DFT results

Calculations on CaZn2BiSb (space group P3m1) with r2SCAN+rVV10 yield a N(E_F) of 0.024 per eV per atom.